Simulation summary

Task: estimate the PBEsol+DMFT result for Mo2STe3 (P3m1) (+3% biaxial strain in the (0001) plane).
Answer: theoretical VBM–CBM gap 0.0 eV

Task: estimate the r2SCAN+D3(BJ) result for cubic indium arsenide (Fm-3m) (at the lattice parameters of InSb).
Answer: theoretical VBM–CBM gap 0.0 eV
Experiment gives unstrained InAs (zincblende, F-43m) a band gap of 0.36 eV (300 K, direct).